Simulation summary

According to r2SCAN+rVV10, BiSn<sub>5</sub>Te<sub>4</sub> [I4/mmm, tetragonal] has a formation energy of -0.20 eV/atom. At the r2SCAN+rVV10 level, Hg<sub>4</sub>GeS<sub>6</sub> [Cc, monoclinic] shows a formation energy of -0.27 eV/atom. At the r²SCAN level, LaCu4Ag8 [I4/mmm] shows a formation energy of -0.05 eV/atom. According to r²SCAN, Rb<sub>2</sub>KInF<sub>6</sub> [Fm-3m, cubic] has a formation energy of -2.98 eV/atom. According to r²SCAN, TaMo<sub>7</sub> [Immm, orthorhombic] has a formation energy of -0.07 eV/atom. At the r²SCAN level, Ho2Ge2O7 [P41212] shows a formation energy of -2.88 eV/atom. At the r²SCAN level, Ti<sub>2</sub>IrPd [P4/mmm, tetragonal] shows a formation energy of -0.76 eV/atom. At the r²SCAN level, ScGaF<sub>6</sub> [Fm-3m, cubic] shows a formation energy of -3.58 eV/atom. According to r²SCAN, URh5Zn2 [I4/mmm] has a formation energy of -0.59 eV/atom. According to r²SCAN, CaMnSe<sub>2</sub> [P-3m1, trigonal] has a formation energy of -1.55 eV/atom. According to r2SCAN+rVV10, UK5Se5 [C2/m] has a formation energy of -1.40 eV/atom. According to r²SCAN, KEu<sub>4</sub>F<sub>10</sub> [I4/m, tetragonal] has a formation energy of -4.05 eV/atom. According to r²SCAN, Ba<sub>8</sub>RhAu<sub>3</sub> [C222, orthorhombic] has a formation energy of -0.50 eV/atom. At the r2SCAN+rVV10 level, Sr6AsN2Cl3 [C2/m] shows a formation energy of -1.79 eV/atom. At the r²SCAN level, MgRu<sub>2</sub>P [Cmcm, orthorhombic] shows a formation energy of -0.51 eV/atom. At the r2SCAN+rVV10 level, Fr<sub>2</sub>K<sub>5</sub>O<sub>2</sub>Cl<sub>3</sub> [I4/mmm, tetragonal] shows a formation energy of -1.73 eV/atom. At the r²SCAN level, Ca<sub>2</sub>MgAg<sub>3</sub> [P-3m1, trigonal] shows a formation energy of -0.23 eV/atom. At the r²SCAN level, BaSr<sub>2</sub>Au<sub>8</sub>Sn<sub>3</sub> [C2/m, monoclinic] shows a formation energy of -0.59 eV/atom. At the r²SCAN level, Y<sub>2</sub>RhAs [Amm2, orthorhombic] shows a formation energy of -1.24 eV/atom. According to r²SCAN, Ti<sub>3</sub>Ir<sub>2</sub>Sn<sub>3</sub> [P-62m, hexagonal] has a formation energy of -0.56 eV/atom. At the r²SCAN level, Y<sub>8</sub>GeSe<sub>3</sub>S<sub>4</sub> [R-3m, rhombohedral] shows a formation energy of -2.06 eV/atom. At the r2SCAN+rVV10 level, YScSe<sub>3</sub> [R3, rhombohedral] shows a formation energy of -2.05 eV/atom. According to r2SCAN+rVV10, C5H9N3S [P-1] has a formation energy of -0.05 eV/atom. According to r²SCAN, BaAg4S3 [Cmcm] has a formation energy of -0.69 eV/atom.